First-principles data

PBE predicts that TaVC2 [P4/mmm] has a lowest ω_opt(Γ) (< 0 if imaginary) of 197.4 cm^-1.